formula	symmetry	system	theory	cell volume per atom [Å³ per atom]
tetragonal Zn2VSe2S2	P-4	(2,2) superlattice	SevenNet-l3i5 (machine-learned potential)	23